Calculated properties

O-site F in amorphous In-Ga mixed oxide ([In]:[Ga] = 1:2), in place of an O atom that had two Ga neighbors at 1.94 and 1.97 Å and one In neighbor at 2.19 Å by r²SCAN (remark: a learned potential made the glass; not checked against measurements; one site in one model) => V_O filling energy per ½F<sub>2</sub> (charge 0 vacant, +1 occupied, ε<sub>F</sub> at the CBM, negative if energy is released) -5.47 eV, V_O filling energy per ½F<sub>2</sub> (charge +2 vacant, +1 occupied, ε<sub>F</sub> at the CBM, negative if energy is released) -4.26 eV